Calculated properties

Within PBE, an isolated sheet of ordered HfS$_{1.5}$Se$_{0.5}$ (in-plane uniaxial ε = +1.5%, ⊥ shortest lattice translation) is found to have a calculated band-gap energy of 1.0 eV.

Within PBEsol, BaSrHfNbO6 [F-43m] is found to have a density of electronic states g(E) within roughly 0.2 eV on either side of the Fermi level of 0.226 states/eV per atom.